DFT results

r²SCAN+rVV10 predicts that a top Ga atom (originally bonded to 3 N and 3 F) carrying 2 OCH3 (the surface has 2 F fewer) on 3/4-ML F-covered GaN(0001) (ML = one F per top Ga) (1.40 nm² surface cell) (remark: the polar slab has an unscreened field) has an atoms-in-molecules (AIM) Bader charge of Ga of 1.86 e, a total Bader charge on the ligands of -1.22 e, an outward displacement Δz of the gallium atom of -0.04 Å, a shortest Ga–surface bond length of 1.97 Å and a residual coordination number of the Ga atom to the surface of 4.
r²SCAN+rVV10 predicts that a top Ga atom (originally bonded to 6 F) carrying 2 OCH3 (the surface has 2 F fewer) on sixfold-coordinated site on GaF3(01-12) (2.01 nm² surface cell) (remark: a state may be metastable) has an atoms-in-molecules (AIM) Bader charge of Ga of 2.16 e, a total Bader charge on the ligands of -1.18 e, an outward displacement Δz of the gallium atom of 0.11 Å, a shortest Ga–surface bond length of 1.98 Å and a residual coordination number of the Ga atom to the surface of 3.